{"compound": "GaN", "system": "O_i, charge -1, spin 1/2, about Cs symmetry, nucleus: Ga with 4 N at 1.95 to 1.99 Å, 4.31 Å from the atom with the most spin, mean of 2 alike", "method": "r2SCAN on HSE06 geometries", "remark": "this charge is never the stable one; the isotropic part lacks core polarization; in a test radical the isotropic part was over 25% off the all-electron value", "isotropic ⁶⁹Ga hyperfine coupling a [MHz]": -8.93, "axial ⁶⁹Ga hyperfine coupling b (A∥ = a + 2b) [MHz]": 0.95}